With PBEsol on rescaled r2SCAN geometries, we obtain for a pair of P atoms, each substituting for Cu, in Cu (Fm-3m) (periodic simulation cell of 108 sites) (remark: the same calculation in r2SCAN missed its lab check on indium's pairs in Cu and Ag; the two sharing one site, which wasn't tried, may be lower) a binding energy E_b in the most energetically favorable arrangement identified (positive values indicate attraction) of 0.004 eV.